- Cs3Pu2Br5Cl2 in I4/mmm: r²SCAN+rVV10 atomic volume 40.4 Å3/atom
- tetragonal Zr4AuZn in P4/mmm: r2SCAN meta-GGA average Au Bader charge -1.53 e, average Zn Bader charge -1.21 e
- La3Al2CrO9 in P-3m1: r²SCAN+U average La Bader charge 2.16 e, average Al Bader charge 2.60 e, average Cr Bader charge 1.86 e, average O Bader charge -1.50 e
- triclinic Tb2Au5F21 in P-1: r2SCAN meta-GGA hole mass along an axis tilted 14° from [01−1] 24 m0, effective hole mass along a direction 13° from the a axis 35 m0
- tetragonal SrPd2Sn2 in P4/nmm: r2SCAN meta-GGA E_f -0.75 eV per atom
- monoclinic ScV2O6 in Cm: r²SCAN+U density-of-states mass of conduction electrons 8.7 m0, Nc at 300 K 6.4e+20 cm^-3, energy offset of the next same-spin conduction band 0.03 eV, hole effective mass 15 m0, valence-band density-of-states effective mass 14 m0, Nv at 300 K 1.4e+21 cm^-3
- tetragonal Zr4PdSn in P4/mcc: r2SCAN meta-GGA density of states at the Fermi level with spin-orbit coupling 0.97 per eV per atom
- cubic Pa3PuO8 in Pm-3m: r²SCAN+U atomic volume 13.6 Å3/atom
- triclinic Cu5Mn2(PO4)4(OH)2 in P-1: r²SCAN+U bulk modulus B0 108 GPa
- orthorhombic Zr3AuAl3 in Cmcm: r2SCAN meta-GGA zirconium 4d density of states at the Fermi energy per eV per zirconium atom 0.95, gold 5d density of states at the Fermi energy per eV per gold atom 0.11, aluminum 3p density of states at the Fermi energy per eV per aluminum atom 0.20
- tetragonal MgTaPd6 in P4/mmm: r2SCAN meta-GGA atomic volume 15.2 Å3/atom
- orthorhombic LiTl2VCl5 in Cmc21: r²SCAN+U+rVV10 Bader volume averaged over Li sites 3.6 Å^3, Bader volume averaged over Tl sites 29.6 Å^3, Bader volume averaged over V sites 11.8 Å^3, Bader volume averaged over Cl sites 30.1 Å^3
- rhombohedral SrPbAc2O6 in R3: r2SCAN meta-GGA theoretical Eg 2.55 eV
- Y2CoSn6 in Cmmm, 119Sn Mössbauer spectrum: r2SCAN meta-GGA ⟨δ⟩ relative to CaSnO3 or SnO2 2.03 mm/s
- cubic MoMnFeAl in F-43m: r2SCAN meta-GGA C11 228 GPa, C12 111 GPa, C44 125 GPa
- rhombohedral ordered Rb0.5Na0.5HgBr3 in R-3: r2SCAN meta-GGA r2SCAN band gap without spin-orbit coupling 2.61 eV